First-principles data

With r2SCAN on r2SCAN+rVV10 geometries, we obtain for a surface Mo atom (bonded to O and 10 Mo, and to N of the adsorbate; 1.0 Å below the adsorbate-free surface's top heavy atom) beside intact adsorbed Sn(NMe2)4 on Mo(110) surface with a 1/2 ML (2×1) oxygen overlayer in threefold sites (surface concentration Γ = 0.89 nm⁻²) a Mo Bader charge (ground state) of 0.53 e and a Bader charge on Mo in the core-hole state, including the charge of the hole of 0.09 e.

Calculations on HfCl4 adsorbed on a full inhibitor layer of trichloro(propyl)silane (bound by Si(nPr)Cl3 + H* → SiC3H7Cl2* + HCl; 2.6 per nm²), less one molecule per cell, on amorphous Si3N4 with 4.3 NH2 and 4.3 NH per nm² (1.16 nm² cell) with optB88-vdW//r2SCAN+rVV10 (remark: not checked against measurements; one patch of a glass that a learned potential made; the slab has a lower form) yield an E_ads of the molecule (negative = bound) of -0.65 eV.

Calculations on Cu on the Si site (Cu_Si) in sinoite (Si2N2O) (charge -1, spin 1, about C1 symmetry, nucleus: Si with 1 O at 1.59 Å and 3 N at 1.74 Å, 3.06 Å from the atom with the most spin) with r2SCAN on HSE06 geometries yield a Voronoi spin population of the atom of 0.006 electrons.

With r2SCAN+rVV10, we obtain for a C atom (in C6H16HfN2; bonded to 3 H and N; C-N 1.47 Å) of reacted Hf(NEtMe)4 (split into C6H16HfN2 (on O and Si) and 2 × C3H8N (on Si)) on surface of dried amorphous SiO2, with exposed Si atoms under strain and 1.4 free OH per square nanometre (surface concentration Γ = 0.69 nm⁻²) (remark: one small patch, and a learned potential made the glass; the surface is metastable, as it has a lower form; other products may be lower) a shortest C-H bond distance of 1.08 angstrom, a maximum C–H bond length of 1.09 angstrom and a vertical position with respect to the top non-H surface atom prior to adsorption of -0.7 angstrom.

Calculations on anatase TiO2 with 2 P for Ti and 2 N for O in 8 formula units (lowest arrangement found, stress-free, space group P21, the ideal anatase cell's axes a ≤ b) with PBEsol (remark: the same calculation in r2SCAN+rVV10 missed its lab check) yield a soft-mode wavenumber along a of 410 cm-1, a wavenumber of the soft transverse optical phonon polarised along b of 410 cm-1, a frequency of the soft mode polarized along c of 413 cm-1, a relative contribution of the soft mode to the lattice dielectric constant along a of 0.12, a soft-mode fraction of the ionic dielectric tensor component ε_ion,bb of 0.12 and a Δε_soft/ε_ion along c of 0.23.

With DD-PBE0 on r2SCAN geometries, we obtain for an additional ruthenium atom in the amorphous GeSe2 matrix (net charge +1, Fermi energy at midgap, cell average over ground-state sites) (remark: not checked against measurements; a learned potential made the glass; the guest binds to a flaw of the glass in some cells; an electronic state is unsure) a solution energy referenced to the isolated Ru atom of -5.86 eV.

Calculations on an O atom (bonded to 2 In and 1 Zn; 3.45 Å from the defect) at an O vacancy holding one H (charge +1; as H on metal; the missing O was bonded to 1 In, 2 Ga and 1 Zn; nearest metals Ga at 1.8 Å, Zn at 2.1 Å, In at 2.3 Å, Ga at 2.3 Å and Ga at 3.4 Å) in amorphous InGaZnO4 with r2SCAN (remark: not checked against measurements; a learned potential made the glass; without the cell's charged background, about 0.2 eV higher per unit of positive charge; with the core hole its sign may differ) yield a ΔEB(O 1s, initial state) with respect to the pristine-film O average of -0.60 eV and a defect-induced initial-state shift in the O 1s binding energy of the same atom of 0.04 eV.

Calculations on interstitial hydrogen in amorphous indium gallium zinc oxide (In:Ga:Zn = 1:4:1) (structure 3, 174 atoms per cell) with HSE06 (relaxed in HSE06) + transition-state theory with r2SCAN prefactors (remark: a learned potential made the glass; the activation energy is too high, to judge by measurements) yield a log₁₀ Dq (cm² s⁻¹), q = +1, at 100 °C of -19.4, a log₁₀ Dq (cm² s⁻¹), q = +1, at 200 °C of -15.7, a log₁₀ Dq (cm² s⁻¹), q = +1, at 300 °C of -13.3 and a log₁₀ Dq (cm² s⁻¹), q = +1, at 400 °C of -11.6.

Calculations on one additional C atom incorporated in an amorphous Ta4N5 matrix (in one cell, at the highest saddle of the easiest endless path, with nearby atoms N 1.45, Ta 2.09, Ta 2.22, Ta 2.25, Ta 2.33 Å away) with r2SCAN (remark: a learned potential made the glass; no mode is imaginary here, as the unstable one also moves the host) yield a lowest of the three C vibrational frequencies with host atoms fixed of 259 cm-1, a second-highest of the three vibrational frequencies of C in the frozen host of 665 cm-1 and a wavenumber of the highest of three localised carbon modes in a rigid host of 832 cm-1.

With rev-vdW-DF2, we obtain for CH2(ads) on Ru(10-15) (remark: this method missed its lab check) an energy of formation from CH4(g) and H2(g) of 0.35 eV.

With r2SCAN+rVV10, we obtain for a Si atom (in BrSi; bonded to Br, and to 3 Rh of the surface) of reacted SiBr4 (split into BrSi (on Rh) and 3 × Br (on Rh)) on bare Rh(111) (coverage 1.01 per nm²) (remark: other products may be lower) a bonded Si–Br distance of 2.20 angstrom, a minimum Si–Rh bond distance to the substrate of 2.24 angstrom, a d_max(Si–Rh_surf) of 2.34 angstrom and a vertical position with respect to the top non-H surface atom prior to adsorption of 1.7 angstrom.

Calculations on an O vacancy (charge +1; the missing O was bonded to 3 In; nearest metals In at 1.7 Å, In at 2.1 Å, In at 2.7 Å, In at 3.0 Å and In at 3.5 Å) in amorphous 10:1:1 indium-gallium-zinc oxide with LAK on r2SCAN geometries (remark: not checked against measurements; a learned potential made the glass; the structure isn't a minimum in HSE06; this form is never the stable one in HSE06) yield a root-mean-square width of the entire electron spin resonance spectrum arising from indium, gallium and hydrogen hyperfine interactions of 314.7 mT, a root-mean-square width of the entire electron spin resonance spectrum arising from indium, gallium and hydrogen hyperfine interactions (neglecting the nucleus that broadens it most) of 29.5 mT and a fractional spin participation ratio in a supercell of approximately 180 atoms of 0.045.

Calculations on the gas-phase reaction TiCl3(dmp) → TiCl3 + dmp (dmp: 3-dimethylaminopropyl) with a collision-limit estimate on r2SCAN-D4//PBE0-D3(BJ) (remark: not checked against measurements) yield an upper-limit estimate of log10(k∞ / s⁻¹) at T = 200 °C of -8.5, an upper-limit estimate of log10(k∞ / s⁻¹) at T = 300 °C of -3.4 and an upper-limit estimate of log10(k∞ / s⁻¹) at T = 400 °C of 0.2.

With HSE06-D3(BJ)//r2SCAN+rVV10, we obtain for HfCl4 adsorbed on a full inhibitor layer of 2,2,6,6-tetramethyl-3,5-heptanedione (enol) (bound by Hthd + OH* → C11H19O2* + H2O; 1.7 per nm²), less one molecule per cell, on amorphous HfO2 with 6.7 OH per nm² (1.19 nm² cell) (remark: not checked against measurements; one patch of a glass that a learned potential made) an E_ads of the molecule (negative = bound) of -3.01 eV.

Calculations on Cr-substituted AlN in the layered hexagonal phase, kept flat, with Cr at 4.17% cation-site occupancy (fully relaxed, single Al46Cr2N48 SQS) with r2SCAN (remark: not checked against measurements) yield an E − Ewz of 190.3 meV per formula unit.

Calculations on gaseous Hf(SH)2 (name: bis(sulfanyl)hafnium) with ωB97M-V//ωB97X-D3(BJ) yield a 2S+1 (ground state) of 1.